First-principles data

When gallium on a lattice site complexed with tellurium on a lattice site in diamond cubic silicon (charge 0, spin 1/2, about C3v symmetry, nucleus: Te with 3 Si at 2.61 to 2.62 Å and 1 Ga at 2.72 Å, part of the defect, 2.61 Å from the atom with the most spin) is calculated with r2SCAN on HSE06 geometries (remark: the cell is far too small for this state; sensitive to the k-mesh; the isotropic part lacks core polarization; in a test radical the isotropic part was over 25% off the all-electron value), the isotropic ¹²⁵Te hyperfine coupling a is -2168 MHz and the axial ¹²⁵Te hyperfine coupling b (A∥ = a + 2b) is -31.7 MHz.